free-standing rutile (P42/mnm) GeO2(110) slab with 6 cation layers, (2×1) surface supercell, unpassivated, 2 Al_Ge + 1 V_O per 36 Å², dopants in the top cation layer by LDA on r²SCAN+rVV10 geometries (remark: not checked against measurements) -> solution energy (taking up corundum and giving off rutile GeO2) 0.295 eV per Al, doping-induced change in the vacuum level difference (dopant-side surface minus opposite surface) -0.67 eV
isolated slab with 6 metal-atom layers built from bulk ferroelectric Pca21 HfO2 in the (111) orientation, polar axis c, 1 OH⁻ on the positive face and 1 H⁺ on the negative face, with 2 Al for Hf and 1 O vacancy per 45 Å² cell, dopants in the outermost cation layer at the negative face by r²SCAN on r²SCAN+rVV10 geometries (remark: not checked against measurements; includes a lasting rearrangement of the host) -> energy of solution with corundum consumed and monoclinic HfO2 released 0.613 eV per Al